r2SCAN+rVV10 with HSE06 band edges gives a vacancy on the Te sublattice in defect chalcopyrite CdAl2Te4 an ε(2+/0) − E_v of 0.74 eV, an E_c − ε(2+/0) of 1.83 eV, an ε(0/−) − E_v of 1.50 eV, an E_c − ε(0/−) of 1.07 eV, an ε(−/2−) − E_v of 1.89 eV and an E_c − ε(−/2−) of 0.69 eV.

HSE06 gives La on Ca's site in CaMg3GeN4 (space group Cm) an ε(+/0) − E_v of 2.30 eV and an E_c − ε(+/0) of 0.02 eV.

r2SCAN with HSE06 band edges gives F replacing S in BaCu2GeS4 (space group P3_121) (site 6c at 0.05 0.53 0.05) an ε(+/−) − E_v of 1.29 eV and an E_c − ε(+/−) of 1.10 eV.

r2SCAN with HSE06 band edges gives F replacing O in BaZrO3 (space group I4/mcm) (site 4a at 0 0 0.25) (remark: further charges may be stable) an ε(+/0) − E_v of 4.70 eV and an E_c − ε(+/0) of 0.00 eV.